Calculated properties

Crystal  Symmetry  Method  Computed insulating-spin bandgap [eV]
RbMnUS3  No. 63  r2SCAN+rVV10  2.39
Eu6TaO12  No. 148  r2SCAN  4.91
Li2Tl2IrO6  No. 12  r2SCAN  0.92
Ba2EuMoO6  No. 225  r2SCAN  2.90